First-principles data

[MACE-MPA-0 (machine-learned potential)] LiNi5 (P-62m): lowest q = 0 optical phonon frequency ν_opt (minus sign if imaginary) = 132.7 cm^-1
[mBJ] BaSc2HfO6 (P4/mmm), lattice parameters set to BaAl2HfO6 values: electron effective mass m* = 0.58 m₀